Simulation summary

DFT (r2SCAN) predicts that NdNi2Si2 (I4/mmm) has a compression modulus of 136 GPa.